Computed values

| Formula | System | Functional | Remark | Result |
|---|---|---|---|---|
| clean copper (100) surface | reaction C4H9S* → C4H9* + S* at a full inhibitor layer of butanethiol (bound by BuSH → C4H9S* + ½ H2; 5.9 per nm²), lateral cell area: 1.01 nm² | r²SCAN+rVV10 | this method missed its lab check on layers' densities and losses | activation energy 0.79 eV |
| hydroxylated m-ZrO$_2$(-111) with 4.5 × 10¹⁴ bridging OH/cm² | reaction [C4H10O3P]H* + Ru(EtCp)2 → [C4H10O3P]Ru(EtCp)* + EtCpH (Ru(EtCp)2 = bis(ethylcyclopentadienyl)ruthenium) at a full inhibitor layer of butylphosphonic acid (bound by BuPO3H2 + OH* → PC4H10O3* + H2O; 4.5 per nm²), 10 Pa gas pressure, 1.33 nm² cell | transition-state theory on rev-vdW-DF2//r²SCAN+rVV10 | not checked against measurements; the reference layer relaxed to a lower form; with estimated vibrations | log10 of the rate coefficient for desorption of the gaseous product in s⁻¹ at 250 °C 9.4 |
| non-crystalline HfO$_2$ with 6.7 surface OH groups per square nanometer | reaction [CHO2]* + HfCl4 → Cl* + [CHO2]HfCl3* at a full inhibitor layer of HCOOH (bound by HCOOH + OH* → CHO2* + H2O; 6.7 per nm²), lateral cell area: 1.19 nm² | rev-vdW-DF2//r²SCAN+rVV10 | not checked against measurements; in the adsorbed product the ligand only bridges to the surface; one patch of a glass that a learned potential made | final-state energy with products adsorbed, relative to reactants at infinite separation -0.92 eV |
| β-Si3N4(0001) with 6.0 Cl and 6.0 NH per nm² | reaction N-H* + RuCp2 → N-Ru(C5H5)* + CpH (RuCp2 = bis(cyclopentadienyl)ruthenium), 1.50 nm² cell, gas at 10 Pa | transition-state theory on HSE06-D3(BJ)//r²SCAN+rVV10 | r2SCAN+rVV10 missed its lab check on sticking probabilities; a higher saddle may lie on the way | log10 of the net rate per site in s⁻¹ at 150 °C, for this reaction in the absence of competing ones -52.6; log10 of the net rate per site in s⁻¹ at 250 °C, for this reaction in the absence of competing ones -42.5; log10 of the net rate per site in s⁻¹ at 350 °C, for this reaction in the absence of competing ones -35.6; log10 of the net rate per site in s⁻¹ at 450 °C, for this reaction in the absence of competing ones -30.5 |
| Si$_{0.5}$Ge$_{0.5}$(100) carrying OH on the Si and H on the Ge of each dimer, alternately on either side of the row | MoO2Cl2 adsorbed on a full inhibitor layer of (dimethylamino)trimethylsilane (bound by SiMe3(NMe2) + H* → SiC3H9* + C2H7N; 3.3 per nm²), less one molecule per cell,, 10 Pa gas pressure, 1.22 nm² cell | transition-state theory on optB88-vdW//r²SCAN+rVV10 | not checked against measurements; one random arrangement of the alloy; with estimated vibrations | log10 of the equilibrium fractional coverage of the molecular (non-dissociated) precursor state at 400 °C, ignoring its reactions -7.3 |
| clean tungsten (110) surface | tricarbonyl(cycloheptatriene)molybdenum adsorbed on a full inhibitor layer of butanal (bound by butanal → C4H7O* + ½ H2; 4.0 per nm²), less one molecule per cell,, lateral cell area: 1.48 nm² | r²SCAN+rVV10 | not checked against measurements; the adsorbed molecule has taken so much charge that it has all but reacted; the inhibitors move aside, over an unknown barrier | molecular adsorption energy (negative if bound) -3.20 eV |
| TiN(111), with a full layer of O in the places of the next N, and H on one O in three | reaction O-H* + Hf(NMe2)4 → O-Hf(NMe2)3* + HNMe2 (Hf(NMe2)4 = tetrakis(dimethylamido)hafnium) at a full inhibitor layer of 3-hexyne (bound by hexyne + H* → C6H11*; 3.1 per nm²), 1.62 nm² cell, gas at 10 Pa | transition-state theory on r²SCAN+rVV10 | not checked against measurements; from a constrained structure, not a true saddle; the final products' energy is unknown; with estimated vibrations | log10 of the net rate per site in s⁻¹ at 150 °C, for this reaction in the absence of competing ones -63.8; log10 of the net rate per site in s⁻¹ at 250 °C, for this reaction in the absence of competing ones -52.7; log10 of the net rate per site in s⁻¹ at 350 °C, for this reaction in the absence of competing ones -45.1 |
| amorphous MoO3 with 4.1 OH per nm² (a model of molybdenum's native oxide), carrying the product of O-H* + Ru(acac)2(CO)2 → O-Ru(acac)(CO)2* + Hacac | H2 adsorbed, lateral cell area: 1.46 nm² | r²SCAN+rVV10 | one patch of a glass that a learned potential made; the precursor's own reaction is doubtful | Δμ$_z$ of the cell on adsorption, with z along the outward normal and positive meaning positive end outward -0.02 e Å; zero-point energy correction to the adsorption energy 0.05 eV; entropy change upon adsorption within the harmonic approximation, T = 250 °C, p = 1 bar -67 J/(mol K) |
| amorphous SiO2 with 4.1 OH per nm² | reaction O-[C10H23Si]* + Ru(EtCp)2 → O-Ru(EtCp)* + [C10H23Si]EtCp (Ru(EtCp)2 = bis(ethylcyclopentadienyl)ruthenium) at a full inhibitor layer of (dimethylamino)dimethyl(octyl)silane (bound by SiMe2(nOct)(NMe2) + H* → SiC10H23* + C2H7N; 2.8 per nm²), 1.45 nm² cell, gas at 10 Pa | transition-state theory on r²SCAN+rVV10 | not checked against measurements; a structure isn't fully relaxed; from a constrained structure, not a true saddle; one patch of a glass that a learned potential made; the slab has a lower form; with estimated vibrations | Arrhenius activation energy referenced to the adsorbed state at 250 °C 5.58 eV; lg(A/s⁻¹) for the forward reaction of the adsorbed reactant, T = 250 °C 11.1; log k (base 10, k in s⁻¹) for the surface reaction from the adsorbed state at 250 °C -42.7; log10 of the reactive sticking probability at 250 °C -51.7 |
| clean C54-TiSi$_2$(001) surface | reaction MoCl5 → MoCl4* + Cl* at a full inhibitor layer of bis(dimethylamino)dimethylsilane (bound by SiMe2(NMe2)2 → SiC4H12N* + C2H6N*; 1.3 per nm²), lateral cell area: 1.57 nm² | rev-vdW-DF2//r²SCAN+rVV10 | not checked against measurements; from a constrained structure, not a true saddle; the inhibitors move aside, over an unknown barrier; the slab has a lower form | saddle-point energy relative to the isolated reactants -5.23 eV; ΔE‡ (from the adsorbed state) 0.22 eV; change in transition-state energy due to the inhibitor (inhibited − uninhibited, most favorable site on each) 1.57 eV |
| clean ruthenium (0001) surface | reaction [C8H17S]* + HfCp(NMe2)3 → NMe2* + [C8H17S]Hf(C5H5)(NMe2)2 (HfCp(NMe2)3 = (cyclopentadienyl)tris(dimethylamido)hafnium) at a full inhibitor layer of 1-octanethiol (bound by OctSH → C8H17S* + ½ H2; 5.7 per nm²), 10 Pa gas pressure, 1.57 nm² cell | transition-state theory on optB88-vdW//r²SCAN+rVV10 | not checked against measurements; from a constrained structure, not a true saddle; the final products' energy is unknown; with estimated vibrations | log10 of the net rate per site in s⁻¹ at 150 °C, for this reaction in the absence of competing ones -121.2; log10 of the net rate per site in s⁻¹ at 250 °C, for this reaction in the absence of competing ones -99.3; log10 of the net rate per site in s⁻¹ at 350 °C, for this reaction in the absence of competing ones -84.5 |
| non-crystalline Al$_2$O$_3$ with 7.2 surface OH groups per square nanometer | reaction O-H* + MoCl5 → O-MoCl4* + HCl at a full inhibitor layer of trimethoxy(phenyl)silane (bound by SiPh(OMe)3 + H* → SiC8H11O2* + CH4O; 1.8 per nm²), lateral cell area: 1.11 nm² | optB88-vdW//r²SCAN+rVV10 | not checked against measurements; one patch of a glass that a learned potential made; the slab has a lower form | saddle-point energy relative to the isolated reactants 0.14 eV; ΔE‡ (from the adsorbed state) 1.23 eV; change in transition-state energy due to the inhibitor (inhibited − uninhibited, most favorable site on each) 1.37 eV; final-state energy with products adsorbed, relative to reactants at infinite separation -0.34 eV; ΔE$_r$ for non-interacting reactants going to non-interacting products -0.33 eV |
| hydroxylated wurtzite ZnO(0001), with 5.6 bridging OH per nm² | reaction C6H6N* + H* → aniline at a full inhibitor layer of aniline (bound by aniline + OH* → C6H6N* + H2O; 4.9 per nm²), 1.44 nm² cell | transition-state theory on optB88-vdW//r²SCAN+rVV10 | r2SCAN+rVV10 missed its lab check on layers' densities and losses; the polar slab has an unscreened field | log10 of the backward rate constant (s⁻¹) at 250 °C 5.8; −k$_B$ d ln k$_{des}$/d(1/T) of the gaseous product at 250 °C 0.81 eV; log10 of the rate coefficient for desorption of the gaseous product in s⁻¹ at 250 °C 10.0 |
| bare Co(0001) | reaction MoO2Cl2 → MoOCl2* + O* at a full inhibitor layer of butylphosphonic acid (bound by BuPO3H2 → PC4H10O3* + ½ H2; 5.4 per nm²), 1.47 nm² cell | optB88-vdW//r²SCAN+rVV10 | not checked against measurements; a higher saddle may lie on the way; an unconfirmed saddle; the inhibitors move aside, over an unknown barrier; the top may be a constrained point on the way into the layer | saddle-point energy relative to the isolated reactants 3.94 eV; ΔE‡ (from the adsorbed state) 4.44 eV; change in transition-state energy due to the inhibitor (inhibited − uninhibited, most favorable site on each) 5.45 eV |
| clean molybdenum (110) surface | H2 adsorbed on a full inhibitor layer of (diethylamino)trimethylsilane (bound by SiMe3(NEt2) → C4H10N* + SiC3H9*; 1.3 per nm²), lateral cell area: 1.54 nm² | r²SCAN+rVV10 | - | Δμ$_z$ of the cell on adsorption, with z along the outward normal and positive meaning positive end outward -0.01 e Å; work function change upon adsorption 0.01 eV; zero-point energy correction to the adsorption energy 0.14 eV; entropy change upon adsorption within the harmonic approximation, T = 250 °C, p = 1 bar -118 J/(mol K) |
| wurtzite CoO(0001) with 5.7 bridging OH per nm² (a model of cobalt's native oxide) | reaction C4H9O3P* + H* → C4H10 + O3P* at a full inhibitor layer of butylphosphonic acid (bound by BuPO3H2 → PC4H10O3* + H*; 2.8 per nm²), 1.40 nm² cell | transition-state theory on rev-vdW-DF2//r²SCAN+rVV10 | r2SCAN+rVV10 missed its lab check on layers' densities and losses; a product that is written as adsorbed lies loose; other bonds change too; the loss may only thin the layer; this method nearly closes the oxide's gap | log10 of the net rate per site in s⁻¹ at 150 °C, for this reaction in the absence of competing ones -18.7; log10 of the net rate per site in s⁻¹ at 250 °C, for this reaction in the absence of competing ones -12.5; log10 of the net rate per site in s⁻¹ at 350 °C, for this reaction in the absence of competing ones -8.3; log10 of the net rate per site in s⁻¹ at 450 °C, for this reaction in the absence of competing ones -5.2 |
| distorted cubic TaN(100), bare | reaction Hf(OiPr)4 → C12H27HfO4* + H* (by C-H scission, on the surface's metal atoms; Hf(OiPr)4 = tetraisopropoxohafnium), lateral cell area: 1.54 nm² | RPBE//r²SCAN+rVV10 | not checked against measurements; a structure isn't fully relaxed; its electronic state is in doubt; the ideal slab's distortion is peculiar to this cell | final-state energy with products adsorbed, relative to reactants at infinite separation -0.92 eV |
| (2×1)-reconstructed Si(100) with each dimer capped by one NH$_2$ and one H (NH$_2$ groups all on the same side of the row) | Mo(CO)6 adsorbed, 10 Pa gas pressure, 1.18 nm² cell | transition-state theory on optB88-vdW//r²SCAN+rVV10 | not checked against measurements | log10 of the equilibrium fractional coverage of the molecular (non-dissociated) precursor state at 250 °C, ignoring its reactions -7.9 |
| clean rhodium (111) surface | reaction MoO2Cl2 → MoOCl2* + O* at a full inhibitor layer of butanethiol (bound by BuSH → C4H9S* + ½ H2; 7.0 per nm²), less one molecule per cell,, 10 Pa gas pressure, 0.99 nm² cell | transition-state theory on r²SCAN+rVV10 | not checked against measurements; an unconfirmed saddle; r2SCAN+rVV10's magnetism here may be an artefact; the product can fall back, so it assumes a further step that takes 1 s; the reference layer relaxed to a lower form; with estimated vibrations | log10 of the net rate per site in s⁻¹ at 250 °C, for this reaction in the absence of competing ones -19.3; log10 of the net rate per site in s⁻¹ at 400 °C, for this reaction in the absence of competing ones -17.9; log10 of the net rate per site in s⁻¹ at 550 °C, for this reaction in the absence of competing ones -17.0 |
| bare NiSi(010), in the setting Pnma, whose b is the shortest axis | reaction Ru(EtCp)2 → C14H17Ru* + H* (by C-H scission; Ru(EtCp)2 = bis(ethylcyclopentadienyl)ruthenium) at a full inhibitor layer of aniline (bound by aniline → C6H6N* + H*; 2.7 per nm²), less one molecule per cell,, 1.13 nm² cell | r²SCAN+rVV10 | not checked against measurements; the slab has a lower form | saddle-point energy relative to the isolated reactants 0.14 eV; change in transition-state energy due to the inhibitor (inhibited − uninhibited, most favorable site on each) 1.48 eV; final-state energy with products adsorbed, relative to reactants at infinite separation 0.06 eV |
| model ruthenium native oxide, disordered RuO$_2$ on Ru(0001), OH density 3.8 per nm² | reaction Ru(EtCp)2 → C14H17Ru* + H* (by C-H scission; Ru(EtCp)2 = bis(ethylcyclopentadienyl)ruthenium) at a full inhibitor layer of bis(dimethylamino)dimethylsilane (bound by SiMe2(NMe2)2 + H* → SiC4H12N* + C2H7N; 1.9 per nm²), less one molecule per cell,, lateral cell area: 1.57 nm² | r²SCAN+rVV10 | an unconfirmed saddle; one patch of a glass that a learned potential made | TS bond length of the reacting H–O pair 1.21 Å; TS bond length of the reacting C–H pair 1.40 Å; TS bond length of the reacting C–Ru pair 2.51 Å |
| bare CoSi2(111), ending in a Si-Co-Si trilayer | HfCl4 adsorbed on a full inhibitor layer of (dimethylamino)trimethylsilane (bound by SiMe3(NMe2) → SiC5H14N* + H*; 2.7 per nm²), 1.10 nm² cell | optB88-vdW//r²SCAN+rVV10 | not checked against measurements | molecular adsorption energy (negative if bound) -0.49 eV |